Computed values

TaC (space group F-43m), at 3 GPa / PBEsol / B_0 250 GPa; vs experiment: TaC (rock salt, Fm-3m) at ambient pressure: bulk modulus 283 GPa (single crystal, from measured single-crystal elastic constants)
orthorhombic MnFe₂Co₂Ni₇ (space group Amm2), -3.6% biaxial strain in the (001) plane / PBEsol / density of electronic states g(E) within roughly 0.4 eV on either side of the Fermi level 0.951 states/eV per atom / spin polarization near E_F -20.64 % / max. atomic spin moment m_s 2.852 Bohr magnetons / total energy per atom referenced to zero strain 43.52 meV/atom / average in-plane stress (σ_xx + σ_yy)/2 (tensile > 0) -18.73 GPa
tetragonal Pt₂Si (diplatinum silicide) (space group I4/mmm) / PBE / density of electronic states g(E) within roughly 0.2 eV on either side of the Fermi level 0.253 states/eV per atom / Fermi-surface average of v_F 10.44 10⁵ m/s / Drude plasma energy ħω_p averaged over directions 7.058 eV / ab-plane unscreened plasma frequency 5.918 eV / bare c-axis plasma frequency ω_p,c 8.909 eV / directionally averaged resistivity–mean free path product 11.24 10⁻¹⁶ Ω m²
orthorhombic Pb₂SSe (space group Amm2) / rev-vdW-DF2 / orientationally averaged effective hole mass (harmonic average) 0.214 m_0